When AuCu2Sn4 (space group No. 12) is calculated with HSE06, the calculated E_g is 0.0 eV.

When PbPtN (space group P42/mmc) is calculated with r²SCAN-L, the volume is 19 Å³/atom.

When Ta2Mn3Al (space group No. 123) (-3.6% biaxial strain in (110), no Poisson relaxation) is calculated with rMS-RPBEl, the magnetic moment per atom is 0.3 μB per atom.

When In6GaN7 (space group No. 146) (uniaxial strain ∥ [1-100]: -2.4%) is calculated with GFN1-xTB (tight binding), the volume is 16 Å³/atom.